DFT results

AM05 gives Mg₁₀GeBi [C2] (+0.8% biaxial strain in the (001) plane) a volume of 22.6 Å³ per atom.
DFT (PBE) predicts that Mg₂ZnSTe₂ [P3m1] has a volume of 29.2 Å³ per atom.
DFT (PBEsol) predicts that Al2NAs [P3m1] has a volume of 15.9 Å³ per atom.
SevenNet-0 (machine-learned potential) predicts that Au₃Ag₃Sn₂ [Pmm2] (at 10 GPa) has a volume of 18.3 Å³ per atom.